DFT results

Compound, Symmetry, System, Theory, Average surface stress (fxx + fyy)/2 (positive in tension) [N/m]
AgHg₂GaSe₄, I4̄2m, "(110)-oriented surface, terminated by a half-occupied layer of Hg, with Se beneath", r2SCAN+rVV10, 0.4
TaPt₃, Pmmn, "(010)-oriented surface, terminated by a half-occupied layer of TaPt, with 2 Pt beneath", r²SCAN, 2.7
Co₂MnSn, Fm3̄m, "(100)-oriented surface, terminated by a half-occupied layer of Co, with MnSn beneath", r²SCAN, 1.2
L21 Co₂MnGa, -, "(110)-oriented surface, Co₂MnGa-terminated, with Co₂MnGa beneath", r²SCAN, 0.4